Simulation summary

* scission of surface-bound CH₃OH into surface-bound CH₃ and OH on Ir(100): harmonic transition-state theory on RPBE//rev-vdW-DF2 log₁₀ of the forward rate constant kf (s⁻¹) at 200 °C -3.6, log₁₀ of the forward rate constant kf (s⁻¹) at 300 °C -0.6, log₁₀ of the forward rate constant kf (s⁻¹) at 400 °C 1.5, log10 of the reverse rate coefficient in s⁻¹ per surface site at 300 °C, for unit coverages of the reacting species -4.4, log10 of the fraction of gas-phase collisions with the surface that lead to reaction at 300 °C -16.2
* AlAs (F-43m) with C on 1.56% of the As sites (3.4×10²⁰ cm⁻³), periodic array of neutral dopants, at the undoped r2SCAN lattice, no spin-orbit coupling: TASK on r2SCAN geometries (remark: not checked against measurements) penetration of the Fermi level into the valence band 0.085 eV, height of the conduction-band minimum (CBM) above the Fermi energy 2.517 eV
* wet-etch hydrolysis of the Si-N bond in the nitride cluster model Si(NH₂)₃-N(SiH₃)₂ of silicon nitride by water with acetic acid help, 3 further explicit waters, etchant at 1 mol/L, associative path: r2SCAN-D4/SMD//B3LYP-D4 (remark: this method missed its lab check; the change with temperature is unreliable; probably overstates the barrier, as another protonated group would leave first; ωB97M-V's Si-N barriers are far below those from measured etch rates) log10 of the Eyring rate constant per bond (s⁻¹) at 80 °C and 1 M etchant 4.3
* In2O3 (Ia-3) with Pb on 3.12% of the In sites (9.5×10²⁰ cm⁻³), periodic array of neutral dopants, site beside 6 O, at the undoped r2SCAN lattice, site symmetry 2, no spin-orbit coupling: r2SCAN meta-GGA (remark: not checked against measurements; another form is close in energy, and other methods may prefer it; its carriers are neither clearly free nor bound) shift of the valence band maximum on doping, referenced to the host atomic cores -0.031 eV, remaining spectral weight at the top of the valence band 99 %, Pb-projected weight of the valence-band edge 0.1 %, valence band edge spin splitting (minority minus majority) 0.003 eV, shift of the conduction band minimum on doping, referenced to the host atomic cores -0.276 eV, fraction of spectral weight preserved at the conduction band edge 87 %
* N-covered Ru(101̄0) at a coverage of 4.4 N atoms/nm², starting from the clean surface, reaction NH3(g) → N(surface) + 3/2 H2(g), 0.92 nm² cell: rev-vdW-DF2//r2SCAN+rVV10 (remark: r2SCAN+rVV10 missed its lab check; r2SCAN+rVV10's magnetism here may be an artefact) avg. reaction energy, zero to current coverage 0.05 eV
* SiH₃SiH₂ adsorbed on Si-terminated TaSi₂(101̄2) precovered with 15.7 F per nm², 1.53 nm² cell: rev-vdW-DF2 (remark: the surface itself rearranges; the layer rearranges into a lower form than its reference; an adsorbed state may be short-lived; the layer has a lower arrangement that the search missed; the search may have missed a lower arrangement of the layer; may include a further rebuilding of the surface) minimum Si(ads)-Si(surf) bond distance 2.41 Å, Si–H bond distance in the adsorbate 1.49 Å, intramolecular Si–Si bond length of the adsorbed species 2.36 Å
* reactant complex of the gas-phase abstraction Cu(P(CH3)3)(acac) + CH3 → Cu(CH3C(O)CHC(CH2)O)(P(CH3)3) + CH4, doublet; acac: acetylacetonate: PW6B95-D3(BJ)//ωB97X-D3(BJ) (remark: not checked against measurements) enthalpy change from the free reactants at 298 K -64.5 kJ/mol
* Ni(tmeda)Cl₂/Zn(C₂H₅)₂ thermal ALD of Ni on Ni(111), doses: 10 Pa for 2 s then 100 Pa for 10 s, with 5 s purges, tmeda: tetramethylethylenediamine: a mean-field microkinetic model on RPBE//rev-vdW-DF2 (worse than guessing on published processes) (remark: this model missed its lab check; the model has no sink for the precursor's carbon, so any that stays limits growth; the precursor may be bound too weakly, as this method favours another spin; no growth of Ni, with solid C favoured; that may be false, as this functional puts deposition too far uphill) net number of Ni atoms deposited per unit area per cycle at 100 °C 0.00 atoms/nm², net number of Ni atoms deposited per unit area per cycle at 200 °C 0.00 atoms/nm², net number of Ni atoms deposited per unit area per cycle at 300 °C 0.074 atoms/nm²
* vacancy on the Si site near the interface of the Hf₀.₅Zr₀.₅O₂/SiO₂ layers on Si(001), 1.7 Å into the Si from interface 1, the upper (001) face of Si against SiO2, at a site bonded to 4 Si: HSE06 hybrid DFT (remark: one site in one model; one charge is only metastable; a nearby site is lower; a lower state of another sort isn't counted; includes a wider rearrangement of the stack; not converged with the cell's size; this method missed its lab check; includes rebonding) ΔQ = (Σ mi ΔR_i²)^½ between charge states 0 and -2 11.8 amu^½ Å
* MgAl2O4 spinel [Fd-3m], Sc on Al's site: r2SCAN meta-GGA (remark: this charge state isn't settled) nearest-neighbour distance dNN of Sc (neighbour: O), charge +1 1.99 Å, Sc off-site displacement, q = +1 0.09 Å
* B diffusion toward the surface at the Si-terminated (011) face of RhSi in the MnP-type structure, axes b < a < c, 1.3 B atoms/nm², from its most stable site up to 2.15 Å deep to that on the surface: RPBE on rescaled rev-vdW-DF2 geometries (remark: not checked against measurements; metastable, as a structure with a displaced host atom lies lower) overall classical barrier height (ZPE excluded) 0.65 eV
* eighth transition state in the aqueous oxidation of the Ge-Si bond of Ge(OH)3-SiH3 (a cluster model of SiGe) by peracetic acid with HF, 3 further explicit waters, etchant at 1 mol/L, its parts already together, multistep oxidation; at this point: H transfer: B3LYP-D4/C-PCM (remark: the vibrations don't confirm a saddle) Ge–Si(leaving group) distance 4.475 Å
* CH3CHCH2 adsorbed on Al-terminated D023-ZrAl3(110): RPBE//rev-vdW-DF2 (remark: the same calculation in rev-vdW-DF2 missed its lab check) adsorption energy E_ads (negative = bound) -0.33 eV, formation energy relative to CH₄(g) and H₂(g) 2.70 eV
* CdF2(111), reaction Cd* + 2 F* + C2H6(g) → Cd vacancy + CdF(C2H5)(g) + HF(g) at a top Cd atom (originally bonded to 7 F), 1.50 nm² cell: ωB97M-V//r2SCAN+rVV10 (remark: r2SCAN+rVV10 missed its lab check on which materials etch) overall energy of reaction per atom etched 5.26 eV
* amorphous 10:1:1 indium-gallium-zinc oxide, O atom (bonded to 3 In and 1 Zn at 1.97 to 2.34 Å), defect-free, quenched sample 6: HSE06 on r2SCAN geometries (remark: such values missed their lab check; a learned potential made the glass; the sign means little, as η is near 1) ¹⁷O quadrupole coupling C_Q (eQV_zz/h) -1.90 MHz
* wurtzite CdS (P63mc) with Ga on 1.39% of the Cd sites (2.8×10²⁰ cm⁻³), periodic array of neutral dopants, at the undoped r2SCAN+rVV10 lattice, no spin-orbit coupling: LAK on r2SCAN geometries (remark: the same calculation in HSE06 missed its lab check) calculated electron-induced band gap change in the pristine host (jellium model, equal carrier density) 0.000 eV, shift of the absorption edge to higher energy in the dopant-free host with the same number of extra electrons in jellium 0.715 eV, optical effective mass of the undoped host with the same number of electrons added in a jellium background 0.317 mₑ, unscreened ħω_p (undoped host, same electron count, jellium background) 1.10 eV